Q: What does r²SCAN-D4//ωB97X-D3(BJ) give for the gas-phase dissociative electron attachment e⁻ + Si(O)MeF → SiOF + CH3⁻ (remark: not checked against measurements)?
A: The minimum energy thermochemically required for the reaction at 0 K is 3.62 eV.

Task: estimate the CCSD(T)//ωB97X-D3(BJ) result for the gas-phase ion-pair formation e⁻ + nBuNH2 → nPr⁻ + CH2NH2⁺ + e⁻ (parent molecule: butylamine) (remark: not checked against measurements).
Answer: minimum energy thermochemically required for the reaction at 0 K 9.71 eV

Q: What does CCSD(T)//ωB97X-D3(BJ) give for the gas-phase dissociative ionization e⁻ + CH2FCHF → CHF=CHF + H⁺ + 2 e⁻ (parent molecule: 1,2-difluoroethyl radical) (remark: not checked against measurements)?
A: The minimum energy thermochemically required for the reaction at 0 K is 15.19 eV.

Task: estimate the CCSD(T)//ωB97X-D3(BJ) result for the gas-phase dissociative ionization e⁻ + SbEt3 → SbEt2⁺ + C2H5 + 2 e⁻ (remark: not checked against measurements).
Answer: minimum energy thermochemically required for the reaction at 0 K 9.67 eV

Task: estimate the PBE0-D3(BJ)//ωB97X-D3(BJ) result for dissociative electron attachment to gas-phase SiH$_2$(PH$_3$) yielding H⁻ and SiH(PH$_3$) (remark: not checked against measurements).
Answer: minimum energy thermochemically required for the reaction at 0 K 2.47 eV

Task: estimate the B2GP-PLYP-D3(BJ)//ωB97X-D3(BJ) result for the gas-phase dissociative ionization e⁻ + GaF3(CO) → GaF3 + CO⁺ + 2 e⁻ (remark: not checked against measurements).
Answer: minimum energy thermochemically required for the reaction at 0 K 14.56 eV

Q: What does PBE0-D3(BJ)//ωB97X-D3(BJ) give for the dipolar dissociation (DD) channel e⁻ + Ge(SiH$_3$)$_2$ → [SiH$_3$]⁻ + [Ge(SiH$_3$)]⁺ + e⁻ (gas phase) (remark: not checked against measurements)?
A: The minimum energy thermochemically required for the reaction at 0 K is 8.72 eV.

Q: What does B2GP-PLYP-D3(BJ)//ωB97X-D3(BJ) give for the gas-phase dissociative ionization e⁻ + MgClI → MgI + Cl⁺ + 2 e⁻ (remark: not checked against measurements)?
A: The minimum energy thermochemically required for the reaction at 0 K is 17.50 eV.